DFT results

C16H22O8 [P-1] by r2SCAN meta-GGA -> hole conductivity effective mass (directional harmonic mean) 2.857 m₀
C6H18Si2Te [C2/c, No. 15] by r2SCAN+D3(BJ) -> hole conductivity effective mass (directional harmonic mean) 3.227 m₀
Ag2ZnSiSe2Te2 [C2, No. 5] by r2SCAN meta-GGA (remark: doubtful) -> hole conductivity effective mass (directional harmonic mean) 0.275 m₀
CdZnSiO4 [P2/m, No. 10] by GGA-PBEsol -> hole conductivity effective mass (directional harmonic mean) 1.294 m₀, median photon energy of the optical transitions 9.101 eV